Calculations on an O atom (bonded to 3 In and 1 Zn; 3.12 Å from the defect) at an O vacancy holding one H (charge -1; as H on metal; the missing O was bonded to 3 In; nearest metals In at 1.7 Å, In at 2.3 Å, In at 2.5 Å, In at 3.0 Å and In at 3.0 Å) in amorphous In-Zn oxide (In:Zn = 2:1) with LAK on r²SCAN geometries (remark: such values missed their lab check; a learned potential made the glass; the structure isn't a minimum in HSE06; it may ionize in a larger cell; metals trap two of the electrons, and in HSE06 such forms are almost never as stable as charge +1) yield a NQCC C_Q for ¹⁷O of -2.57 MHz. Calculations on an O atom (bonded to 3 In and 1 Zn; 3.07 Å from the defect) at interstitial H (charge -1; as a hydroxyl; nearest metals In at 2.5 Å, In at 2.5 Å, Zn at 2.9 Å, In at 2.9 Å and Zn at 3.0 Å) in amorphous 2:1:3 indium-gallium-zinc oxide with r2SCAN (remark: such values missed their lab check; a learned potential made the glass; metals trap two of the electrons, and in HSE06 such forms are almost never as stable as charge +1; includes a lasting rearrangement of the glass) yield a NQCC C_Q for ¹⁷O of 3.57 MHz and an asymmetry parameter η of the electric field gradient tensor of 0.81. With HSE06 on r²SCAN geometries, we obtain for an O atom (neighbours Zn at 1.78 Å (which has 3 O), Zn at 1.91 Å (4 O), Zn at 1.91 Å (4 O); 3.05 Å from the defect) at an O vacancy holding one H (charge +1; as H on metal; the missing O was bonded to 1 Ga and 2 Zn; nearest metals Ga at 1.8 Å, Zn at 1.9 Å, Zn at 2.4 Å, Zn at 3.3 Å and Zn at 3.6 Å) in amorphous Ga-Zn-O with Ga:Zn = 1:5 (remark: such values missed their lab check; a learned potential made the glass) a NQCC C_Q for ¹⁷O of 4.02 MHz and an asymmetry parameter η of the electric field gradient tensor of 0.80. Calculations on an O atom (bonded to 1 In, 1 Ga and 1 Zn at 1.79 to 2.09 Å) in amorphous 1:4:1 indium-gallium-zinc oxide (pristine structure from quench run 7) with r²SCAN with semicore states (remark: such values missed their lab check; a learned potential made the glass) yield a NQCC C_Q for ¹⁷O of -4.94 MHz. With LAK on r²SCAN geometries, we obtain for an O atom (bonded to 2 In and 2 Ga at 1.85 to 2.62 Å) in amorphous In-Ga-O with In:Ga = 1:2 (pristine structure from quench run 3) (remark: such values missed their lab check; a learned potential made the glass) a NQCC C_Q for ¹⁷O of 4.27 MHz. With HSE06 on r²SCAN geometries, we obtain for an O atom (bonded to 4 In; 3.51 Å from the defect) at an O vacancy holding two H (charge +2; as one H on metal and a hydroxyl; the missing O was bonded to 4 In; nearest metals In at 2.0 Å, In at 2.3 Å, In at 2.4 Å, In at 2.9 Å and In at 4.0 Å) in amorphous In<sub>2</sub>O<sub>3</sub> (remark: such values missed their lab check; a learned potential made the glass) a NQCC C_Q for ¹⁷O of 2.38 MHz. With r2SCAN, we obtain for an O atom (bonded to 2 Ga and 2 Zn; 2.44 Å from the defect) at interstitial H (charge -1; as H on metal; nearest metals Ga at 1.7 Å, Zn at 1.8 Å, Ga at 2.2 Å, Zn at 3.0 Å and Ga at 3.1 Å) in amorphous Ga-Zn-O with Ga:Zn = 2:1 (remark: such values missed their lab check; a learned potential made the glass; usually not the lowest form at this charge) a NQCC C_Q for ¹⁷O of -3.41 MHz and an asymmetry parameter η of the electric field gradient tensor of 0.32. Calculations on an O atom (bonded to 4 Zn at 1.92 to 1.98 Å) in amorphous In-Zn-O with In:Zn = 1:5 (pristine structure from quench run 6) with r²SCAN with semicore states (remark: such values missed their lab check; a learned potential made the glass; the sign means little, as η is near 1) yield a NQCC C_Q for ¹⁷O of -2.15 MHz. With r²SCAN with semicore states, we obtain for an O atom (bonded to 3 In and 1 Zn at 1.87 to 2.27 Å) in amorphous 3:1:1 indium-gallium-zinc oxide (pristine structure from quench run 7) (remark: such values missed their lab check; a learned potential made the glass) a NQCC C_Q for ¹⁷O of 2.68 MHz. With LAK on r²SCAN geometries, we obtain for an O atom (bonded to 1 In and 3 Zn; 1.62 Å from the defect) at interstitial H (charge -1; as a hydroxyl; nearest metals Zn at 2.2 Å, Zn at 2.4 Å, Zn at 2.5 Å, Zn at 2.5 Å and Zn at 2.6 Å) in amorphous In-Zn-O with In:Zn = 1:2 (remark: such values missed their lab check; a learned potential made the glass; it may ionize in a larger cell; metals trap two of the electrons, and in HSE06 such forms are almost never as stable as charge +1; includes a lasting rearrangement of the glass) a NQCC C_Q for ¹⁷O of -2.53 MHz. Calculations on an O atom (bonded to 1 Ga and 2 Zn; 1.77 Å from the defect) at interstitial H (charge +1; as a hydroxyl; nearest metals Zn at 2.3 Å, Zn at 2.3 Å, Ga at 2.4 Å, Zn at 2.5 Å and Ga at 3.0 Å) in amorphous Ga-Zn-O with Ga:Zn = 1:1 with r2SCAN (remark: such values missed their lab check; a learned potential made the glass) yield a NQCC C_Q for ¹⁷O of 5.24 MHz and an asymmetry parameter η of the electric field gradient tensor of 0.12. With r2SCAN, we obtain for an O atom (bonded to 2 In and 2 Ga; 3.96 Å from the defect) at interstitial H (charge +1; as a hydroxyl; nearest metals Ga at 2.4 Å, Zn at 2.6 Å, Ga at 2.7 Å, Ga at 3.3 Å and In at 3.4 Å) in amorphous 1:2:1 indium-gallium-zinc oxide (remark: such values missed their lab check; a learned potential made the glass) a NQCC C_Q for ¹⁷O of 2.87 MHz and an asymmetry parameter η of the electric field gradient tensor of 0.47. With HSE06 on r²SCAN geometries, we obtain for an O atom (bonded to 3 Ga; 3.11 Å from the defect) at an O vacancy (charge 0; the missing O was bonded to 3 Ga; nearest metals Ga at 1.5 Å, Ga at 1.6 Å, Ga at 2.2 Å, Ga at 3.1 Å and Zn at 3.5 Å) in amorphous Ga-Zn-O with Ga:Zn = 5:1 (remark: such values missed their lab check; a learned potential made the glass) a NQCC C_Q for ¹⁷O of 2.50 MHz. With r²SCAN with semicore states, we obtain for an O atom (bonded to 3 Ga at 1.80 to 1.99 Å) in amorphous Ga<sub>2</sub>O<sub>3</sub> (pristine structure from quench run 5) (remark: such values missed their lab check; a learned potential made the glass) a NQCC C_Q for ¹⁷O of 3.33 MHz. With LAK on r²SCAN geometries, we obtain for an O atom (bonded to 2 In, 1 Ga and 1 Zn; 3.50 Å from the defect) at two interstitial H from a split H2 (charge 0; as one H on metal and a hydroxyl; the metals nearest to either H are Zn at 1.7 Å, Zn at 1.8 Å, In at 2.7 Å, Zn at 2.7 Å and Zn at 2.7 Å) in amorphous 5:1:6 indium-gallium-zinc oxide (remark: such values missed their lab check; a learned potential made the glass; the sign means little, as η is near 1) a NQCC C_Q for ¹⁷O of 1.65 MHz. With r2SCAN, we obtain for an O atom (bonded to 2 In and 1 Ga; 3.21 Å from the defect) at interstitial H (charge -1; as a hydroxyl; nearest metals Ga at 2.3 Å, In at 2.4 Å, In at 2.5 Å, In at 2.7 Å and In at 2.8 Å) in amorphous In-Ga-O with In:Ga = 2:1 (remark: such values missed their lab check; a learned potential made the glass; it may ionize in a larger cell; metals trap two of the electrons, and in HSE06 such forms are almost never as stable as charge +1) a NQCC C_Q for ¹⁷O of -3.52 MHz and an asymmetry parameter η of the electric field gradient tensor of 0.75.